First-principles data

Ga₈Se₇S (P3m1), at a pressure of 0.5 GPa / PBE+D3(BJ) / calculated minimum direct band gap: 0.792 eV
TaNbSe₈ (P422) / HSE06 / calculated band-gap energy: 0.0 eV
CuSn₂ZnO₄ (P4mm) / PBE+D3(BJ) (remark: doubtful) / density of electronic states g(E) within roughly 0.2 eV on either side of the Fermi level: 0.331 states/eV per atom
AlB₂P₂N (P3m1) / PBE / calculated band-gap energy: 0.0 eV
NiAuSn8 (C222) / vdW-DF2 / density of electronic states g(E) within roughly 0.2 eV on either side of the Fermi level: 0.432 states/eV per atom
MnRh₃B₂C₂ (P6̄m2), uniaxially strained by -2.4% along [0001] / LDA / mean transverse strain ε_trans: 0.988 %
NbPtSi2 (P4/mmm) / r²SCAN+rVV10 / density of electronic states g(E) within roughly 0.4 eV on either side of the Fermi level: 0.516 states/eV per atom
double perovskite strontium magnesium tungstate (I4/m), +1.6% uniaxial deformation along [001], cell otherwise fixed / PBE (remark: doubtful) / hole effective mass m_h* harmonically averaged over directions: 2.016 m_0
lanthanum yttriate (P3m1) / GW (G₀W₀@PBE) / calculated minimum direct band gap: 6.123 eV
Al₂AsP (P3m1) / PBE0 / calculated band-gap energy: 3.1 eV
MnP-type nickel monogermanide / PBEsol / density of electronic states g(E) within roughly 0.2 eV on either side of the Fermi level: 0.330 states/eV per atom
CsP₂BiSe₆ (P2₁) / PBE / ΔE_f: -0.4 eV per atom